compound & symmetry & system & method & remark & result \\
\hline
low quartz (SiO2) & - & Os(Si), charge +2, spin 1, about C2 symmetry, nucleus: Si with 4 O at 1.58 to 1.72 Å, 3.27 Å from the atom with the most spin, mean of 2 alike & DD-PBE0 on HSE06 geometries & the ground state is unsure & net spin on the atom (in its Voronoi cell) 0.004 electrons \\
clean β-Ga2O3(010) surface & - & C atom (in CH3AlCl; bonded to 3 H and Al) of reacted AlMe2Cl (split into CH3AlCl (on Ga and O) and CH3 (on Ga)), θ = 0.73 nm⁻² & HSE06 ΔSCF on r2SCAN+rVV10 geometries & not checked against measurements; the surface is metastable, as it has a lower form; other products may be lower & core-level C 1s binding-energy shift (relative to C bonded to 3 H and Al in gaseous AlMe2Cl) -0.60 eV \\
EtCpH on Ir(100) & - & EtCpH: 1-ethylcyclopentadiene & rev-vdW-DF2 & this method missed its lab check & adsorption energy (negative if bound) -3.14 eV; formation energy (against CH4(g) and H2(g)) 3.96 eV \\
ferroelectric LiTaO3 & R3c & Ni(Ta) & r2SCAN with HSE06 band edges & a further charge may be stable; the carriers may be the host's own; a charge may not be stable; this method missed its lab check & highest stable charge 3 e \\